Simulation summary

DFT-PBEsol gives FrGaSSe (P-1) a hole mass (harmonic mean over directions) of 1.325 m_e, a shear modulus (Hill average) of 7.04 GPa, a Young's modulus (Hill average) of 18.31 GPa, a Poisson's ratio (Hill average) of 0.300 and a longitudinal speed of sound in a polycrystal of 2.190 km/s.
TM gives the yttrium zirconium nitride YZrN2 (No. 123) (remark: doubtful: it includes the strain energy of another functional's geometry) a formation energy of -1.84 eV/atom.
r2SCAN+rVV10 predicts that a (11-20)-oriented surface of barium vanadium fluoride BaVF6 (No. 166) (t_film = 11.1 Å) has an electron affinity of 5.85 eV.
DFT-HSE06 predicts that Mg4TeS3 (Cm) has a formation energy of -1.38 eV/atom.
DFT-PBEsol gives the (100) surface of TiIr2Ga (I4/mmm) (4.1 Å film) a density of states within about 0.2 eV of the Fermi level of 0.502 states/eV per atom.
DFT-HSE06 predicts that a neutral Ca monovacancy (16-fold site) in Ca3Pt7Al2 intermetallic (No. 12) (36-atom supercell, referenced to the pure elements) (remark: doubtful: it includes the strain energy of another functional's geometry) has a formation energy of 2.51 eV.
r2SCAN+SOC predicts that a Zn-on-Al substitution in Pt2CuAl intermetallic (No. 123) (1-in-8 replacement) has a density of states within about 0.4 eV of the Fermi level of 0.233 states/eV per atom.
DFT-PBEsol gives a Ce-on-Ti substitution in ε-dititanium nitride (No. 136) (6.25% Ce doping) a density of states within about 0.4 eV of the Fermi level of 0.709 states/eV per atom.
DFT (LDA) gives the (110) surface of VMnAl2 (F-43m) (12.4 Å film) (remark: doubtful) a net magnetic moment of 0.15 μB/atom.
DFT-HSE06 gives a Sb-on-Al substitution in Rh2O3(II)-type alumina (1-in-16 replacement) a substitution energy of 7.88 eV.
DFT-r2SCAN predicts that Ag3Au3Cu2In6Ni (No. 146) has a formation energy of -0.08 eV/atom.
SG4 predicts that a sheet of TaMoS2Se2 (Pmc21) (4 layers) (remark: doubtful) has a work function of 5.63 eV.